Compound, Space group, Case, Method, Cell volume per atom [Å³ per atom]
Al2GeSe, #122, P = 4 GPa, SCAN, 22.4
GeGa2S4, #12, -, DFT (r2SCAN), 19.8
GdC2, C2/c, -, hybrid DFT (HSE06), 14.6
Ti2RuGe2, #127, -, hybrid DFT (HSE06), 15.3